Calculated properties

crystal & symmetry & system & functional & remark & isotropic component of the ¹⁷⁷Hf hyperfine tensor [MHz] & ¹⁷⁷Hf dipolar HFC A_dip (A∥ = A_iso + 2A_dip) [MHz] \\
\hline
monoclinic HfO2 & P21/c & Ir on Hf's site, charge 0, spin 1/2, about C1 symmetry, nucleus: Hf with 7 O at 2.05 to 2.29 Å, 3.35 Å from the atom with the most spin & r²SCAN on HSE06 geometries & hardly checked against measurements for such a metal; the isotropic part lacks core polarization & 12.3 & 0.80 \\